methylated a-SiO₂ representing SiOCH, with surface densities of 2.8 nm⁻² for Si-CH₃ and 1.4 nm⁻² for OH, H2O adsorbed on a full inhibitor layer of butylphosphonic acid (bound by BuPO3H2 + OH* → PC4H10O3* + H2O; 0.7 per nm²), 1.45 nm² surface unit cell, gas-phase pressure of 10 Pa by transition-state theory on rev-vdW-DF2//r2SCAN+rVV10 (remark: r2SCAN+rVV10 missed its lab check on layers' densities and losses; one patch of a glass that a learned potential made; the slab may have a lower form) → log10 of the equilibrium fractional coverage by the intact molecule, ignoring reactions (250 °C) -6.9